Calculated properties

unsupported (110) nanosheet comprising 16 cationic layers of orthorhombic Pca21-HfO2, polar axis along c, clean surfaces by one-shot HSE06 on r2SCAN+rVV10 orbitals and geometries (remark: not checked against measurements; the k-mesh can miss a band edge) => ionisation energy (mean of both faces) 6.60 eV, electron affinity (mean of both faces) 1.38 eV, calculated band gap (counting any surface states) 5.22 eV